First-principles data

According to r2SCAN+D3(BJ), V2Sn2S3Se5 (Cm) has an average DOS within approximately ±0.4 eV of the Fermi level of 0.374 states/eV per atom, a spin polarisation near the Fermi level of 55.74 % and a maximum atom-resolved spin moment of 1.201 μB. At the r2SCAN level, a Si atom occupying a Ga lattice site in Co₂Ga₂Sn (P3̄m1) (16.7% Si) shows an average DOS within approximately ±0.4 eV of the Fermi level of 0.618 states/eV per atom. At the r2SCAN level, a neutral C-on-N antisite (site 2 of 3) in Hf2Zr4CN5 (Pmmm) (48-atom cell) shows an average DOS within approximately ±0.4 eV of the Fermi level of 0.293 states/eV per atom. According to r2SCAN, Sn₂SbTeSe₃ (C2) has an average DOS within approximately ±0.4 eV of the Fermi level of 0.323 states/eV per atom and an enthalpy of mixing ΔH_mix from the Fdd2 end members Sn₂SbSe₄ and Sn₂SbTe₄ of 3.073 meV atom⁻¹.